DFT results

| formula | space group | case | functional | remark | ionization energy [eV] |
|---|---|---|---|---|---|
| YCu2O4 (yttrium copper oxide) | I4_1/a, tetragonal | (110)-oriented surface, outermost layer half a layer of Y, subsurface O, from the bulk band edges | DFT-HSE06 | - | 5.59 |
| MnVO4 (manganese vanadium oxide) | Imma, orthorhombic | (112)-oriented surface, outermost layer half a layer of O, subsurface half a layer of Mn, half a layer of O and O, from the bulk band edges | r2SCAN+U | - | 6.99 |
| C24H22Na2O12P4 | P-1, triclinic | (001)-oriented surface, outermost layer Na, subsurface O, from the bulk band edges | r2SCAN+rVV10 | - | 5.73 |
| AuPS4 | P-1, triclinic | (101)-oriented surface, outermost layer S, subsurface 2 S, from the bulk band edges | DFT-HSE06 | - | 6.44 |
| YZnPO | R-3m | (10-11) surface, ending in Zn over P and O, from the bulk band edges | DFT-HSE06 | - | 4.07 |
| Pb2(SO4)F2 | C2/c | (31-1) surface, ending in O (out of PbOF) over PbF (out of PbOF) and S, from the bulk band edges | DFT-r2SCAN | - | 6.37 |
| LiH2AsO4 | Pna2_1, orthorhombic | (010)-oriented surface, outermost layer Li, subsurface 2 O, from the bulk band edges | DFT-r2SCAN | - | 7.99 |
| brannerite-type MgV2O6 | C2/m | (001) surface, ending in O over V, from the bulk band edges | DFT-HSE06 | - | 8.13 |
| Ca3Ga2Si3O12 | Ia-3d | (110) surface, ending in half a plane of Ga2O2 over O, 2 O, CaSi, 2 O, CaSi, 2 O, CaSi, 2 O, O, Ga2O2 and O, from the bulk band edges | DFT-r2SCAN | - | 7.27 |
| MgCdSeS | R3m | (11-20) surface, ending in MgCdSeS over MgCdSeS, from the bulk band edges | r2SCAN+rVV10 | - | 5.92 |
| ZnCu2SiTe2S2 | C2, monoclinic | (100)-oriented surface, outermost layer half a layer of Cu, subsurface Te, from the bulk band edges | DFT-HSE06 | - | 5.04 |
| BaLa2PdO5 (barium lanthanum palladium oxide) | P4/mbm, tetragonal | (100)-oriented surface, outermost layer La, subsurface 2 O, from the bulk band edges | DFT-r2SCAN | - | 1.91 |
| Ca2InRhO6 (calcium indium rhodium oxide) | P2_1/c, monoclinic | (010)-oriented surface, outermost layer O, subsurface O and Ca, from the bulk band edges | DFT-HSE06 | - | 6.71 |
| ordered InAs0.5P0.5 | P-4m2, tetragonal | (001)-oriented surface, outermost layer half a layer of In, subsurface As, from the bulk band edges | r2SCAN+rVV10 | - | 4.78 |
| CsSbClF3 | I-42m, tetragonal | (112)-oriented surface, outermost layer half a layer of Cl, subsurface Cs, from the bulk band edges | DFT-HSE06 | - | 6.41 |
| Cu2MgGeTe4 | I-42m | (101) surface, ending in half a plane of Mg over Te, from the bulk band edges | r2SCAN+rVV10 | - | 5.12 |
| Cs2KTiF6 | Immm | (101) surface, ending in half a plane of K over Cs, from the bulk band edges | DFT-HSE06 | The ionisation energy lies outside the usual range, so it may be wrong | 2.35 |
| Sr3BiN | Pm-3m | (210) surface, ending in half a plane of SrBi over Sr2N, from the bulk band edges | DFT-HSE06 | - | 2.88 |
| NaYB4H16 | C222_1, orthorhombic | (100)-oriented surface, outermost layer half a layer of H, subsurface 2 H (out of B2H2), 2 B (out of B2H2), 2 H, half a layer of H and 2 H, from the bulk band edges | DFT-HSE06 | - | 9.95 |
| ZrS3 (zirconium sulfide) | P2_1/m, monoclinic | (101)-oriented surface, outermost layer S, subsurface ZrS, S and S, from the bulk band edges | DFT-HSE06 | - | 6.32 |
| CuGd3SiS7 | P6_3, hexagonal | (11-20)-oriented surface, outermost layer Gd (out of GdS), subsurface Gd, S (out of GdS) and S, from the bulk band edges | DFT-r2SCAN | - | 4.21 |
| SmMg2H7 (samarium magnesium hydride) | P4_12_12, tetragonal | (101)-oriented surface, outermost layer half a layer of H, subsurface MgH2 (out of Mg2H3), Mg2H2 (out of Mg2H3) and Mg, from the bulk band edges | DFT-r2SCAN | 4f levels left out | 4.88 |
| BaCuTaS4 | P21/m | (11-2) surface, ending in CuS over BaS, from the bulk band edges | r2SCAN+rVV10 | - | 5.15 |
| Sr2SnO4 | P42/ncm | (110) surface, ending in Sr2SnO4 over O, from the bulk band edges | DFT-HSE06 | - | 5.65 |